DFT results

Compound  Space group  Case  Method  Remark  Result
amorphous SiO2 with 1.4 free OH groups per square nanometre  -  top Si atom (originally bonded to 4 O) carrying 1 OiPr (the surface has 1 H on its O atoms), surface unit cell of 1.45 nm²  r2SCAN+rVV10  a state may be metastable; another Si also takes a fifth neighbour, which the equation doesn't show; one patch of a glass that a learned potential made; the site is in a strained three-membered ring; the surface is metastable, as it has a lower form  net Bader charge on the Si atom 3.33 e; Δz of the Si atom (positive outward) -0.32 Å
GaAs(110) surface without adsorbates  -  neutral Si atom on As's site, surface cell area 1.35 nm²  r2SCAN+rVV10  -  QTAIM charge of the Si atom in the top atomic layer -0.20 e; Si Bader charge, second atomic layer -0.17 e; Si Bader charge, third atomic layer -0.18 e; Bader charge of Si in layer 4 -0.16 e; net Bader charge on the Si atom in the sixth atomic layer -0.16 e
ordered Ga0.25Al0.75P  No. 215  substitutional Si on the Ga site (Si_{Ga}), ordered phase of the alloy  DFT-r2SCAN  -  net atomic charge of Si from Bader analysis, defect charge state +1 2.07 e
AlSb(110) surface without adsorbates  -  neutral Si atom on Sb's site, surface cell area 1.61 nm²  r2SCAN+rVV10  -  QTAIM charge of the Si atom in the top atomic layer -1.78 e; Si Bader charge, second atomic layer -2.21 e; Si Bader charge, third atomic layer -2.23 e; Bader charge of Si in layer 4 -2.24 e; net Bader charge on the Si atom in the sixth atomic layer -2.25 e
tetragonal perovskite TiBaO3  -  substitutional Si on the O site (Si_{O}), Wyckoff 1b site, 2-fold coordinated by Ti, mean neighbour distance 2.05 Å  DFT-r2SCAN  the perfect host is probably unstable at 0 K  net atomic charge of Si from Bader analysis, defect charge state +6 3.25 e
InP(110) surface without adsorbates  -  neutral Si atom on In's site, surface cell area 1.47 nm²  r2SCAN+rVV10  -  QTAIM charge of the Si atom in the top atomic layer 1.45 e; Si Bader charge, second atomic layer 1.97 e; Si Bader charge, third atomic layer 1.92 e; Bader charge of Si in layer 4 1.95 e; net Bader charge on the Si atom in the sixth atomic layer 1.66 e
ordered In0.25Al0.75P  No. 215  substitutional Si on the P site (Si_{P}), ordered phase of the alloy  DFT-r2SCAN  this charge state isn't settled  net atomic charge of Si from Bader analysis, defect charge state +1 -1.55 e
clean diamond (001) 2x1  -  neutral Si atom on C's site, surface cell area 1.01 nm²  r2SCAN+rVV10  its electronic state is in doubt  Bader charge of the Si atom (in the third atomic layer (between the dimer rows)) 3.04 e